Ba5 Cd3 Zn3 (No. 187) by PET-OMat-S (machine-learned potential) → volume 35.1 Å3/atom
As1 Na10 O8 P1 Te2 (No. 115) by HSE06 → volume 19.6 Å3/atom
Cs2 Rb1 S2 Se2 Ta1 (No. 42) by PBEsol → volume 36.3 Å3/atom
Ba2 Ga1 In1 O5 (No. 8) by HSE06 → volume 16.1 Å3/atom
Sc5 Si3 (No. 140) by r²SCAN → volume 19.3 Å3/atom
Al1 As1 Ca2 Ge1 (No. 11) by PBEsol → volume 24.0 Å3/atom
ordered Ba₂.₅Sr₀.₅S₂O (No. 12) by r2SCAN+D3(BJ)-ATM → volume 28.0 Å3/atom
marcasite-type RuN₂ by r2SCAN+SOC → volume 9.0 Å3/atom
Hf2 N4 Nb1 V1 (No. 8) by r²SCAN → volume 10.9 Å3/atom
Hf1 Sc3 (No. 59) by LDA → volume 21.7 Å3/atom
S1 Sn1 Te1 (No. 11) by LDA (remark: doubtful: it relaxed to a cell whose proportions differ from the given one's by over 8%) → volume 26.3 Å3/atom
MnP-type MoAs by WC → volume 16.0 Å3/atom